Computed values

ZrCl4 adsorbed on AlN(10-10), with one F on each top Al and one H on each top N (molecular adsorbate, areal density 1.08 nm⁻²) was studied in r2SCAN+rVV10 (remark: not checked against measurements), where its Ead (negative values indicate attraction to the surface) equals -1.40 eV.
Within HSE06 ΔSCF on r2SCAN+rVV10 geometries, a C atom (bonded to O and Co, and to N of the surface; one of 2 alike) of intact adsorbed CoCp(CO)2 on bare β-Si3N4 (0001) surface (adsorbed at an areal density of 0.67/nm²) (remark: its lab check passed, but had no case like this; the surface is metastable, as it has a lower form; less sure, as electrons probably drifted into a level that the hole pulls down) is found to have a binding energy Eb of the carbon 1s level with respect to the vacuum level of the surface without adsorbates (calibrated to one measured line) of 293.12 eV.